Calculated properties

- SiO$_2$ (amorphous, dried, strained and exposed Si, free OH: 1.4/nm²), surface Si atom (bonded to 4 O, and to N of the adsorbate; 1.4 Å below the adsorbate-free surface's top heavy atom) beside intact adsorbed SiH(NMe2)3, surface coverage 0.69 nm⁻²: r2SCAN ΔSCF on r2SCAN+rVV10 geometries (remark: its lab check passed, but had no case like this; one small patch, and a learned potential made the glass; the surface is metastable, as it has a lower form; at best metastable, as a reacted form is lower) Si 2p3/2 core ionization energy (relative to the vacuum level of the surface with no adsorbate, calibrated using one experimental peak) 109.12 eV, Si 2p3/2 binding energy shift relative to the substrate peak 0.31 eV, initial-state contribution to the substrate-referenced silicon 2p3/2 binding-energy shift 0.75 eV, Si 2p3/2 XPS shift due to final-state effects, measured from the substrate's own peak -0.44 eV
- zircon (ZrSiO$_4$), interstitial N diffusion, path: the lowest for long-range travel, charge -3: hybrid DFT (HSE06) (remark: a rival form or path lies close; not checked against measurements) lowest principal value of the migration dipole tensor, P$_{saddle}$ − ⟨P$_{ground}$⟩ with the ground state averaged over its orientations (positive when it dilates the lattice) -11.4 eV, intermediate principal value of the saddle-point elastic dipole tensor relative to the orientation-averaged ground state (positive = expansive) -8.0 eV, largest principal value of the saddle-point elastic dipole tensor relative to the orientationally averaged ground-state dipole tensor (positive for lattice expansion) 0.1 eV
- bixbyite indium oxide, Pd substituting for In (PdIn), charge 0, spin 1/2, on the In site with 6 O at a mean 2.18 Å, about Ci symmetry, nucleus: O with 1 Pd at 2.06 Å and 3 In at 2.18 to 2.24 Å, 2.06 Å from the atom with the most spin, mean of 2 alike: hybrid DFT (HSE06) N$_p$↑ − N$_p$↓ in the atom's PAW sphere 0.011 electrons
- the reaction Rh(acac)(cod)* + O* → Rh(cyclo[CH2CH2CHCHCH2CHCHCH])(acac)* + OH* on Rh(111) precovered with 5.1 O per nm², 1.57 nm² cell, acac: acetylacetonate, cod: 1,5-cyclooctadiene: RPBE//rev-vdW-DF2 transition-state energy relative to the separately adsorbed reactants 1.16 eV
- fluorinated rutile SnO$_2$(110) slab with 9.3 surface F per nm², reaction Sn* + 4 F* + 4 Zn(C2H5)2(g) → Sn vacancy + Sn(C2H5)4(g) + 4 ZnF(C2H5)(g) at a top Sn atom (originally bonded to 5 O and 1 F), in-plane supercell area: 1.29 nm2: r2SCAN+rVV10 (remark: this method missed its lab check on which materials etch; sensitive to the slab's thickness) overall reaction energy per atom removed 4.17 eV
- O vacancy in the interfacial region between an amorphous Al$_2$O$_3$ film and the ZnO(11$\bar{2}$0) substrate, 2.3 Å into the ZnO from interface 1, site bonded to 4 Zn: hybrid DFT (HSE06) (remark: one site in one model; shallow levels aren't counted) preferred charge state in the p-type limit (Fermi level at the ZnO VBM) 2 e, thermodynamically stable charge state at E$_F$ = E$_{CBM}$ in ZnO 0.00 e
- the aqueous cleavage of the Si-H bond of SiH2(CH3)-H (a cluster model of hydrogen-rich SiC or SiCO) by OH⁻, 3 further explicit waters, etchant at 1 mol/L, associative path: ωB97M-V/SMD//B3LYP-D4 (remark: this method missed its lab check) electronic energy change on forming the reactant complex from the isolated reactants -15.4 kJ/mol, electronic energy change from the separated reactants to the first transition state (forming the Si-O bond) -3.5 kJ/mol, relative electronic energy of the first intermediate (adduct, separated reactants = 0) -15.2 kJ/mol, electronic energy of the second transition state (Si–H bond breaking) with respect to the isolated reactants 15.0 kJ/mol, electronic energy of the post-cleavage intermediate Int2 (new ligand on the central atom) relative to the separated-reactant asymptote -12.7 kJ/mol, TS3 electronic energy (H transfer, vs. free reactants) -2.2 kJ/mol
- atomic N adsorbed on Mo(110) precovered with 2.3 (Cp) per nm², 1.75 nm² cell: rev-vdW-DF2 shortest adsorbate-to-substrate N–Mo bond distance 1.96 Å